InGaZnO4 (amorphous, quench rate = 3 K/ps), O atom (bonded to 2 In and 1 Ga at 1.84 to 2.12 Å), defect-free, quenched sample 4
functional: r2SCAN with semicore states
remark: such values missed their lab check; a learned potential made the glass
¹⁷O quadrupole coupling C_Q (eQV_zz/h): 5.12 MHz

α-cristobalite SiO2(101) with 2.4 OSiMe3 and 2.4 OH per nm², F atom (in F2N; bonded to N; one of 2 alike) of reacted NF3 (split into CH3F2N (with CH3 from the slab, with no bond to the surface) and F (on Si)), coverage 0.61 per nm²
functional: r2SCAN ΔSCF on r2SCAN+rVV10 geometries
remark: its lab check passed, but had no case like this; one of several forms of this termination; other products may be lower
binding energy Eb of the fluorine 1s level with respect to the vacuum level of the surface without adsorbates (calibrated to one measured line): 691.57 eV